Computed values

compound & symmetry & method & lightness in the CIE L*a*b* color space & CIE 1976 a* coordinate & b* & chroma in the CIE L*a*b* colour space \\
\hline
NbMnPt$_6$ & #123 & r2SCAN meta-GGA & 83 & -1 & 0.00 & 1 \\
Au$_3$InSb$_2$ & #139 & r2SCAN meta-GGA & 93 & 0.00 & 1 & 1 \\
Nb12Sn3As & Pmmm & r2SCAN meta-GGA & 80 & -1 & 2 & 2 \\
Ba$_2$SrAu$_2$ & #127 & r2SCAN meta-GGA & 85 & -3 & 8 & 9 \\
Y$_{12}$Pd$_6$In & #204 & r2SCAN meta-GGA & 78 & 2 & 1 & 3 \\
Y$_4$PtAu$_3$ & #25 & r2SCAN meta-GGA & 79 & 1 & 13 & 13 \\
Sr2Pd6GeBi & C2/m & r2SCAN meta-GGA & 77 & -1 & -1 & 1 \\
Ca$_2$Pd$_2$AgAu$_5$ & #127 & r2SCAN meta-GGA & 76 & 3 & 5 & 6 \\
Sr$_3$As & #166 & r2SCAN+rVV10 & 60 & -5 & 13 & 14 \\
Ba$_5$AgAu$_4$ & #123 & r2SCAN meta-GGA & 66 & -3 & 1 & 3 \\
Ca$_2$RhSb$_2$ & #12 & r2SCAN+rVV10 & 69 & -4 & 2 & 5 \\
BaRh$_6$Ge$_3$Si & #187 & r2SCAN meta-GGA & 79 & 0.00 & 6 & 6 \\
GdTaSi & #129 & r2SCAN meta-GGA & 75 & 0.00 & 2 & 2 \\
Ni$_3$CoSe$_8$ & #12 & r2SCAN+rVV10 & 81 & 0.00 & 1 & 1 \\
Cr3Si4 & I4/mmm & r2SCAN meta-GGA & 72 & 0.00 & 0.00 & 0.00 \\
V12MoGe3 & Pmmm & r2SCAN meta-GGA & 82 & 1 & 1 & 1 \\
WN & Cm & r2SCAN meta-GGA & 72 & -1 & -1 & 2 \\
ordered Ba$_{0.5}$Sr$_{0.5}$Pd & #38 & r2SCAN meta-GGA & 71 & -3 & 0.00 & 3 \\
Sc4CoRh3 & P4/mmm & r2SCAN meta-GGA & 71 & 5 & 7 & 9 \\
La$_2$ZrNi$_9$ & #166 & r2SCAN meta-GGA & 81 & 2 & 3 & 4 \\
Au$_5$In & #12 & r2SCAN meta-GGA & 86 & 2 & 10 & 10 \\
Cu3Zn & I4/mmm & r2SCAN meta-GGA & 90 & 3 & 23 & 23 \\
Mg$_2$Pd$_5$Te & #55 & r2SCAN meta-GGA & 81 & -2 & 5 & 6 \\
Ca$_2$Rh$_5$InSi$_2$ & #127 & r2SCAN meta-GGA & 78 & 2 & 8 & 8 \\
Nb3Au & Cmmm & r2SCAN meta-GGA & 83 & 2 & 4 & 5 \\
Sr2NiSn6 & P-3m1 & r2SCAN meta-GGA & 83 & 1 & 1 & 1 \\
CeIrSi$_2$ & #63 & r2SCAN meta-GGA & 78 & 0.00 & 11 & 11 \\
Nb$_3$C$_2$P & #194 & r2SCAN meta-GGA & 82 & -1 & 2 & 3 \\
La$_3$Ni$_3$In$_8$ & #12 & r2SCAN meta-GGA & 79 & 1 & 2 & 2 \\
ScPt$_9$In$_2$ & #123 & r2SCAN meta-GGA & 84 & -1 & -2 & 2 \\
YPd$_4$Ga$_2$Al & #166 & r2SCAN meta-GGA & 83 & 4 & 20 & 21 \\
Sc$_5$Sn$_2$Si$_2$ & #64 & r2SCAN meta-GGA & 73 & 1 & 1 & 2 \\